Calculated properties

Crystal & Space group & System & Functional & Remark & Result \\
\hline
SrCa$_{2}$In$_{2}$Ge & #63 & structure optimized with r2SCAN, axes chosen so that c > b > a & r2SCAN + Boltzmann transport with a constant mean free path & not checked against measurements & transverse ordinary magnetoresistance Δρ/ρ$_{0}$ (three-axis mean, B × mean free path = 100 T·nm) 0.73 %; transverse ordinary magnetoresistance Δρ/ρ$_{0}$ (three-axis mean, B × mean free path = 1000 T·nm) 30 %; orbital contribution to the longitudinal magnetoresistance at Bλ = 100 T nm, averaged over x, y and z 0.38 %; orbital contribution to the longitudinal magnetoresistance at Bλ = 1000 T nm, averaged over x, y and z 15 % \\
Sc-doped layered hexagonal GaN (41.7% of cation sites, layers held flat) & - & pinned to the wurtzite polymorph's (0001) surface mesh, biaxial in-plane strain of +3%, cation disorder from a single Ga$_{28}$Sc$_{20}$N$_{48}$ SQS & r2SCAN+rVV10 & - & volume per cation 23.46 Å³; lattice parameter ratio c/a 1.339; σ$_{in}$-plane, mean (+ tensile, − compressive) -6.0 GPa \\
tetragonal P42/nmc ZrO$_{2}$ with Lu and Ta substituting 3.12% and 3.12% of the cations, respectively & - & stress-free, Zr$_{30}$LuTaO$_{64}$ SQS supercell, one configuration & r2SCAN+rVV10 & - & volume per cation 33.61 Å³ \\
CO on am-SiO$_{2}$ with a surface OH concentration of 4.1×10¹⁴ cm⁻² & - & non-dissociative adsorption, θ = 0.69 nm⁻² & r2SCAN+rVV10 & this method missed its lab check; one small patch, and a learned potential made the glass; the surface is metastable, as it has a lower form & adsorption energy (negative if bound) -0.33 eV \\